Within HSE06@PBE, SnGeO4 in Cmmm (at 7.5 GPa) is found to have a calculated minimum direct band gap of 3.214 eV.
Within HSE06@PBE, monoclinic H2 Na1 O2 Rb1 in #6 is found to have a calculated minimum direct band gap of 4.343 eV.
Within rSCAN, rhombohedral Ag1 Bi1 Se1 Te1 in #160 is found to have a calculated minimum direct band gap of 1.046 eV.
Within DFT-PBEsol, rhombohedral Cl6 Cs2 Li1 Sc1 in #166 (+2.4% equibiaxial strain in (101̄0)) is found to have a calculated minimum direct band gap of 3.855 eV.
orthorhombic Hf2 O6 Sn1 Sr1 in #25 was studied in DFT-PBEsol, where its calculated minimum direct band gap equals 3.003 eV.
Experiment gives unstrained Si (phase not stated) a smallest direct gap of 3.4 eV (4.2 K, at the Γ point). hexagonal diamond Si in P63/mmc (+2.4% uniaxial strain along [0001]) was studied in GW (G₀W₀@LDA), where its calculated minimum direct band gap equals 1.824 eV.
Within GW (G₀W₀@PBE), SrCaHf2O6 in P4/mmm is found to have a calculated minimum direct band gap of 5.782 eV.
tetragonal lanthanum tantalate in #115 was studied in PBE0@PBE, where its calculated minimum direct band gap equals 5.013 eV.
Within DFT-PBE, cubic Bi1 K3 O3 in #198 is found to have a calculated minimum direct band gap of 3.396 eV.
orthorhombic ordered Sn₀.₅Ge₀.₅N in #46 (+1.5% equibiaxial strain in (010)) was studied in PBE0@PBE, where its calculated minimum direct band gap equals 2.893 eV.
Within GW (G₀W₀@PBE), hexagonal Be2 Cl1 N2 Y1 in #187 is found to have a calculated minimum direct band gap of 3.265 eV.
A sheet of Mo1 Se3 Te1 W1 (uniaxial strain εxx = -0.75%, x ∥ shortest lattice vector) was studied in HSE06@PBE, where its calculated minimum direct band gap equals 1.889 eV.
Sn2Ge3SiN8 in C2 was studied in PBE0@PBE, where its calculated minimum direct band gap equals 3.130 eV.
Within DFT-r2SCAN, tetragonal barium indium tantalate in #123 is found to have a calculated minimum direct band gap of 2.329 eV.
Within HSE06@PBE, Ga6P5As in C222 is found to have a calculated minimum direct band gap of 2.173 eV.
Within GW (G₀W₀@PBE), Al2PSb in P3m1 (-0.5% uniaxial strain along [11-20]) is found to have a calculated minimum direct band gap of 1.048 eV.
Within DFT-HSE06, monoclinic ordered Sn₀.₂Si₀.₃Ge₀.₅ in #5 (-3% uniaxial deformation along [100]) is found to have a calculated minimum direct band gap of 1.390 eV.
Within PW91, tetragonal O6 Pb2 Sn1 Zr1 in #107 is found to have a calculated minimum direct band gap of 2.665 eV.
As measured, unstrained CrO3 (Ama2) has an optical gap of 2.0 eV (crystalline). orthorhombic chromium(VI) oxide in #40 (-3.6% equibiaxial strain in (001)) was studied in DFT-PBE, where its calculated minimum direct band gap equals 1.924 eV.
sinoite (disilicon dinitride oxide) (-1% uniaxial deformation along [100]) was studied in HSE06@PBE, where its calculated minimum direct band gap equals 6.473 eV.
rhombohedral zinc silicon nitride in #160 (-3% equibiaxial strain in (101̄0)) was studied in DFT-HSE06, where its calculated minimum direct band gap equals 1.884 eV.
Within DFT-HSE06, orthorhombic Ge3 Si2 Sn1 in #44 is found to have a calculated minimum direct band gap of 1.141 eV.
Within HSE06@PBE, hexagonal magnesium sulphide in #186 (+1.2% equibiaxial strain in (0001)) is found to have a calculated minimum direct band gap of 4.473 eV.
In the lab, LaLuO3 (perovskite, Pnma) at ambient pressure shows an optical gap of 5.6 eV. trigonal lanthanum lutetium oxide in #156 (8 GPa) was studied in PBE0@PBE, where its calculated minimum direct band gap equals 7.228 eV.